1. otherwise H-covered Si(110), reaction GeH3CH3(g) → GeH2CH3* + H* (dissociative adsorption) at two bonded surface atoms (bare Si and bare Si), 1.25 nm² cell: transition-state theory on rev-vdW-DF2//r2SCAN+rVV10 (remark: r2SCAN+rVV10 missed its lab check on barriers) log10 of the rate constant of crossing the barrier in s⁻¹ (from the adsorbed state, 800 °C) 10.4, log10 of the rate constant of crossing the barrier in s⁻¹ (from the adsorbed state, 1000 °C) 10.8
2. otherwise clean Si(001)-2×1, with its top layer of Ge, reaction GeH3* → GeH2* + H* (decomposition of an adsorbed fragment; the group's H moves to a surface Ge atom that is three or more bonds from its site, and its Ge atom bonds to a surface Ge atom that is two bonds from its site) at the two atoms of one dimer (Ge-GeH3 and Ge-H), 2.36 nm² cell: transition-state theory on r2SCAN+rVV10 (remark: this method missed its lab check on barriers; a state with two lone dangling bonds may have a lower, spin-polarized form) log10 of the rate constant of crossing the barrier in s⁻¹ (400 °C) 3.7, log10 of the rate constant of crossing the barrier in s⁻¹ (600 °C) 5.6, log10 of the rate constant of crossing the barrier in s⁻¹ (800 °C) 6.8, log10 of the rate constant of crossing the barrier in s⁻¹ (1000 °C) 7.6
3. amorphous SiO2 with 4.1 Si-CH3 per nm², etch step (*O)3Si(CH3) + HF(g) + H2O(g) → (*O)3SiF + CH4(g) + H2O(g) (HF replacing CH3, with H2O as the proton's relay), at a site where one Si atom starts bonded to O at 1.62, O at 1.64, O at 1.67, C at 1.85 Å, 1.45 nm² cell: transition-state theory on rev-vdW-DF2//r2SCAN+rVV10 (remark: r2SCAN+rVV10 missed its lab check on barriers; a lower path may exist; may include the release of crowding strain; one patch of a glass that a learned potential made; one site of one small amorphous model) log10 of the rate constant of crossing the barrier in s⁻¹ (from the adsorbed state, 25 °C) -25.2, log10 of the rate constant of crossing the barrier in s⁻¹ (from the adsorbed state, 250 °C) -9.8, log10 of the rate constant of crossing the barrier in s⁻¹ (from the adsorbed state, 600 °C) -1.6